## a-Si₃N₄ (F: 4.3 nm⁻², NH: 4.3 nm⁻²), reaction N-H* + Ru(tmm)(CO)3 → N-Ru(CO)3(tmm·H)* (Ru(tmm)(CO)3 = tricarbonyl(trimethylenemethane)ruthenium), surface cell area 1.16 nm², p = 10 Pa
transition-state theory on optB88-vdW//r2SCAN+rVV10 results
remark: r2SCAN+rVV10 missed its lab check on sticking probabilities; its edge-sharing tetrahedra may be unusually reactive; one patch of a glass that a learned potential made; the product can fall back, so it assumes a further step that takes 1 s; the saddle may be that of another motion; the slab has a lower form
common logarithm of the net per-site reaction rate in s⁻¹ at 150 °C, competition from other reactions ignored: -8.5
common logarithm of the net per-site reaction rate in s⁻¹ at 250 °C, competition from other reactions ignored: -9.2
common logarithm of the net per-site reaction rate in s⁻¹ at 350 °C, competition from other reactions ignored: -9.9
common logarithm of the net per-site reaction rate in s⁻¹ at 450 °C, competition from other reactions ignored: -10.4

## amorphous SiO₂ with 4.1×10¹⁴ OH/cm², reaction O-H* + Hf(OtBu)4 → O-Hf(OtBu)3* + tBuOH (Hf(OtBu)4 = tetrakis(tert-butoxo)hafnium) at a full inhibitor layer of (dimethylamino)trimethylsilane (bound by SiMe3(NMe2) + H* → SiC3H9* + C2H7N; 2.8 per nm²), surface cell area 1.45 nm², p = 10 Pa
transition-state theory on rev-vdW-DF2//r2SCAN+rVV10 results
remark: not checked against measurements; from a constrained structure, not a true saddle; one patch of a glass that a learned potential made; the slab has a lower form; with estimated vibrations
common logarithm of the net per-site reaction rate in s⁻¹ at 150 °C, competition from other reactions ignored: -30.2
common logarithm of the net per-site reaction rate in s⁻¹ at 250 °C, competition from other reactions ignored: -26.0
common logarithm of the net per-site reaction rate in s⁻¹ at 350 °C, competition from other reactions ignored: -23.1